Simulation summary

formula, space group, case, functional, remark, result
α-cristobalite SiO2(101) with 4.9 single silanols per nm², -, "reaction O-SiH2Me* + NH3 → O-SiHMe(NH2)* + H2 (co-reactant's ligand exchange; following O-H* + SiH3Me → O-SiH2Me* + H2; the grafted Si is bonded to one O of the surface), 1.63 nm² cell", HSE06-D3(BJ)//r2SCAN+rVV10, not checked against measurements, reactant adsorption energy (negative if bound) -0.75 eV; energy of the separated products relative to the separated reactants -0.84 eV; E(adsorbed products before desorption) − E(separated reactants) -0.92 eV; volatile by-product desorption energy 0.07 eV
"hydroxylated m-HfO2 ((-111)) with surface densities of 2.3 terminal OH, 2.3 bridging OH and 2.3 H2O per nm²", -, "reaction O-H* + AlMe3 → O-AlMe2* + CH4 (first ligand exchange), 1.31 nm² cell", transition-state theory on RPBE//r2SCAN+rVV10, r2SCAN+rVV10 missed its lab check on barriers; other bonds change too, log10 k_ads→TS (k in s⁻¹) at 100 °C 11.5; log10 k_ads→TS (k in s⁻¹) at 200 °C 11.9
α-aluminum(III) oxide, -, "Si dopant on an Al site neighboring a N dopant on an O site, charge +1, spin 1/2, about C1 symmetry, nucleus: O with 1 Si at 1.86 Å and 3 Al at 1.89 to 2.01 Å, 2.56 Å from the atom with the most spin", r2SCAN on HSE06 geometries, -, e²qQ/h for ¹⁷O 2.64 MHz; N↑ − N↓ in the atom's Voronoi cell 0.035 electrons
bare Ti(0001) surface, -, "surface Ti atom (bonded to 10 Ti, and to C, O and Co of the adsorbate; 0.3 Å below the adsorbate-free surface's top heavy atom) beside the adsorbed product of the step CoCp(CO)2 → Co(C5H5)(CO)* + CO*, coverage 0.84 per nm²", r2SCAN on r2SCAN+rVV10 geometries, the product may have lower forms, "Bader effective charge of titanium in the ground state 0.29 e; Ti Bader charge (core-hole state, incl. hole charge) -0.30 e"
amorphous In-Zn oxide (In:Zn = 1:5), -, "In atom (bonded to 5 O; 3.32 Å from the defect) at an O vacancy (charge 0; the missing O was bonded to 4 Zn; nearest metals Zn at 1.6 Å, Zn at 1.8 Å, Zn at 1.8 Å, Zn at 2.2 Å and Zn at 2.7 Å)", LAK on r2SCAN geometries, "such values missed their lab check, which had only other elements; a learned potential made the glass; it may ionize in a larger cell; the sign means little, as η is near 1", QCC C_Q for In-115 -147 MHz
[Pt(OH)4(H2O)2](aq) + C6H5N3(aq) = [Pt(C6H5N3)(OH)4(H2O)](aq) + H2O, -, "ligand, in any protonation state: benzotriazole", PBE0-D3(BJ)/SMD//B3LYP-D4 with 12 explicit outer waters, "not checked against measurements, and ωB97M-V/SMD's mean absolute error on binding constants is 2.5 log units", log K at 25 °C 7.4
zinc-blende GaAs, F-43m, "Co on Ga's site, charge -1, spin 3/2, about Td symmetry, nucleus: As with 1 Co at 2.42 Å and 3 Ga at 2.43 Å, 2.42 Å from the atom with the most spin, mean of 4 alike", HSE06, the isotropic part lacks core polarization; in a test radical the isotropic part was over 25% off the all-electron value, isotropic part of the ⁷⁵As hyperfine interaction 42.2 MHz; axial component T of the As-75 hyperfine tensor (A∥ = a_iso + 2T) 1.79 MHz
BH3(ads) on F-precovered Mo(321) with an F areal density of 10.8 × 10^14 cm⁻², -, 1.11 nm² cell, RPBE//rev-vdW-DF2, "the same calculation in rev-vdW-DF2 missed its lab check on clean surfaces; the layer rearranges into a higher form than its reference, and a lower one may exist", "surface binding energy of the adsorbate, Eb (negative if bound) -0.99 eV; adsorption energy penalty vs. the clean surface (positive = weaker binding) 1.30 eV"
freestanding (110)-oriented rutile TiO2 (P42/mnm) film 6 cation layers thick, -, "2×1 cell, bare, doped with 1 Sr for Ti and 1 O vacancy per 38 Å² cell, dopants in the second cation layer", PBEsol on r2SCAN+rVV10 geometries, the same calculation in r2SCAN+rVV10 missed its lab check, "Sr segregation energy relative to the central layer of the film, negative for favorable segregation -0.319 eV per Sr"
zinc-blende InP, F-43m, "Pd on In's site, net spin 2 μB at charge -1 and 1 μB at charge -2", HISS, the spin is unsure, "mass-weighted structural difference ΔQ = (Σ mi ΔR_i²)^½ between charge states -1 and -2 2.69 amu^½ Å; largest atom displacement on changing charge state, -1/-2 0.10 angstrom"
reconstructed clean β-Si3N4(0001), -, "one impact of a neutral 25 eV Ar atom, incident along the normal, on a line that passes 1.78 Å from N 0.8 Å below the top and 0.46 Å from Si 1.9 Å below the top, slab at 0 K, depths below the host's highest atom, negative above it", r2SCAN molecular dynamics, "one trajectory, not a mean", potential energy gained by the system at time 42.3 fs 12.84 eV; potential energy gained by the system at time 58.6 fs 14.82 eV; potential energy gained by the system at time 74.4 fs 14.10 eV; potential energy gained by the system at time 89.1 fs 12.98 eV; potential energy gained by the system at time 117 fs 8.49 eV; potential energy gained by the system at time 130.8 fs 6.32 eV
cubic wolfram, Im-3m, "vacancy-mediated Be diffusion, on W's site, paired with a vacancy of W", RPBE on r2SCAN geometries, not checked against measurements, "activation energy for migration in three dimensions 1.67 eV; maximum saddle-point energy of the dopant-moving jumps, with the lowest dopant–vacancy pair as zero 0.27 eV; solute–vacancy binding enthalpy at 0 K (positive when the pair is bound) 0.04 eV"
interstitial O near the interface of SiO2 on Si0.5Ge0.5(001) strained to Si, -, "0.9 Å into the Si0.5Ge0.5 from interface 2, bonded to 1 Ge + 1 Si at charge 0, bonded to 2 Si at charge -2", TASK, one site in one model; its rebonding leaves an atom further out short of a bond; its depth differs with its charge; the same calculation in HSE06 missed its lab check, effective correlation energy U_eff at charge state -1 -0.77 eV
a free-standing (001) film of 6 cation layers cut from polar orthorhombic (Pca21) ZrO2, -, "polar axis c, 1×2 cell, with 2 × (OH⁻ added on the positive face and H⁺ added on the negative face), doped with 1 Ta for Zr and 1 N for O per 53 Å² cell, dopants in the outermost cation layer at the polarization's negative face", PBEsol on r2SCAN+rVV10 geometries, not checked against measurements; sensitive to the arrangement of H, change in vacuum-level offset upon doping (positive-polarization face minus negative-polarization face) -1.11 eV
"In-Ga-Zn oxide (amorphous, 1:2:1 metal atomic ratio)", -, "Ga atom (neighbours O at 1.83, 1.84 and 1.85 Å; H at 1.65 Å; nearest metal Zn at 3.05 Å; 1.65 Å from the defect) at an O vacancy holding one H (charge -1; as H on metal; the missing O was bonded to 1 In and 2 Ga; nearest metals Ga at 1.9 Å, Ga at 1.9 Å, Zn at 3.0 Å, Ga at 3.1 Å and Ga at 3.2 Å)", r²SCAN, "such values missed their lab check; a learned potential made the glass; it may ionize in a larger cell; metals trap two of the electrons, and in HSE06 such forms are almost never as stable as charge +1; includes a lasting rearrangement of the glass", ⁷¹Ga C_Q 10.5 MHz; electric-field-gradient (EFG) asymmetry η 0.52
bare Rh(111) surface, -, "Cl atom (in Cl2Ti; bonded to Ti, and to Rh of the surface; one of 2 alike) of the adsorbed product of the step TiCl3* → TiCl2* + Cl* (earlier: TiCl4 dissociates at its bond to Cl), coverage 1.01 per nm²", RPBE ΔSCF on r2SCAN+rVV10 geometries, "its lab check passed, but had no case like this; the product may have lower forms", "Cl 2p3/2 BE (vs. EF, one-point calibration to experiment) 198.46 eV"
baddeleyite (zirconium(IV) oxide), -, "O self-interstitial neighboring a Si dopant on a Zr site, charge -1, spin 1/2, about C1 symmetry, nucleus: O with 3 Zr at 2.01 to 2.16 Å and 1 O at 2.29 Å, 2.29 Å from the atom with the most spin", r2SCAN on HSE06 geometries, this charge is never the stable one, e²qQ/h for ¹⁷O 2.33 MHz; N↑ − N↓ in the atom's Voronoi cell 0.035 electrons
a C dangling bond (backed by three Si) near the interface of SiO2 on the polar faces of 4H-SiC (model 3), -, "0.8 Å into the 4H-SiC from interface 2, the C face, (000-1), of 4H-SiC against SiO2, total charge 0, reaction: C-H → bare C + H on a nearby anion", HISS, one path at one site in one model; the end is hardly a minimum; the same calculation in HSE06 missed its lab check, "activation energy for the reverse reaction, Ea,r 0.01 eV; reaction energy 3.11 eV"
gaseous GaCl2(hmds), -, name: (bis(trimethylsilyl)amido)dichlorogallium, G0W0@ωB97X-D3(BJ)//ωB97X-D3(BJ), not checked against measurements, "IE of occupied level 20, numbered from the top with degenerate levels merged 23.2 eV; IE of occupied level 21, numbered from the top with degenerate levels merged 24.3 eV; IE of occupied level 22, numbered from the top with degenerate levels merged 24.7 eV; IE of occupied level 23, numbered from the top with degenerate levels merged 25.3 eV; IE of occupied level 24, numbered from the top with degenerate levels merged 27.3 eV; IE of occupied level 25, numbered from the top with degenerate levels merged 27.4 eV"
"Hf(NEtMe)4 adsorbed on fluorinated β-Ga2O3(010), with 2.9 terminal F and 8.7 bridging F per nm²", -, "coverage 0.49 per nm², intact", HSE06-D3//r2SCAN+rVV10, "not checked against measurements; the surface is metastable, as it has a lower form; a bond of the surface opens", "adsorption energy, negative when adsorption is favourable -3.65 eV"
fluorinated m-ZrO2(-111) with 18.0 F/nm², -, "reaction Zr* + N2H4(g) → Zr(N2H4)* at a top Zr atom (originally bonded to 6 F; already out on the surface, 6.4 Å from its lattice site), in a rebuilt form of the surface, 1.33 nm² cell", rev-vdW-DF2//r2SCAN+rVV10, "not checked against measurements; a state may be metastable; includes a rearrangement of the surface; the surface has many rebuilt forms, and lower ones may exist; the surface is metastable, as it has a lower form", ΔE of ligand uptake -1.12 eV
cubic yttrium sesquioxide, -, "O self-interstitial neighboring a Hf dopant on an Y site, charge +1, on the Y site with 6 O at 2.25 to 2.33 Å, atom: O with 1 O at 1.49 Å, 1 Hf at 2.13 Å and 2 Y at 2.28 to 2.45 Å, part of the defect", r2SCAN ΔSCF, such values missed their lab check, O 1s core-level shift (CLS) referenced to the ideal bulk crystal 3.23 eV; O 1s initial-state CLS vs. defect-free bulk 3.03 eV; final-state contribution to the O 1s core-level shift relative to the perfect crystal 0.20 eV
hydrogen-covered 2×1 silicon (001) surface, -, "band of the Si-B stretch of BH2 bonded to two Si (mixed with the wag of BH2 bonded to two Si; the higher in wavenumber of 2 such; one mode per cell) at the reacting site after the step BH3(g) + H* → BH2* + H2(g) (at a surface Si atom), 2.4 nm² cell", PBEsol, "other bonds also changed, which the equation doesn't show; the product may have lower forms", harm. freq. 650 cm^-1
reaction MoCl4* + SiI3* → MoCl3* + SiClI3* on hexagonal MoSi2(10-11) with Si termination, -, -, harmonic transition-state theory on optB88-vdW//rev-vdW-DF2, "the same calculation in rev-vdW-DF2 missed its lab check on barriers; the surface itself rearranges; an adsorbate has partly split; a lower path, on which other bonds change too, may exist", "log10 of the site-normalized forward rate constant in s⁻¹ at unit coverages, 200 °C -2.6; log10 of the site-normalized forward rate constant in s⁻¹ at unit coverages, 300 °C 0.1; log10 of the site-normalized forward rate constant in s⁻¹ at unit coverages, 400 °C 2.0"